compound, symmetry, theory, remark, ΔE_mix vs. Pm BaZnOSe and Pm BaCdOSe [meV atom⁻¹]
monoclinic Ba4ZnCd3O4Se4, "Pm, monoclinic", PW91, doubtful: it includes the strain energy of another functional's geometry, 3.452